Formula & Symmetry & Theory & Energy of mixing from Al2BNP2 and Al2BNAs2 in the Cm structure [meV/atom] \\
\hline
Al$_4$As$_3$B$_2$N$_2$P & P1 & HSE06 & -0.414 \\